- monoclinic Al2Bi2HfPt4Zr3 in C2, monoclinic: vdW-DF (remark: doubtful: it includes the strain energy of another functional's geometry) energy of mixing from Zr2Pt2AlBi and Hf2Pt2AlBi in the I-42d structure -0.448 meV/atom
- tetragonal AlBiHfPt2Zr in I-4, tetragonal: vdW-DF (remark: doubtful: it includes the strain energy of another functional's geometry) energy of mixing from Zr2Pt2AlBi and Hf2Pt2AlBi in the I-42d structure -0.455 meV/atom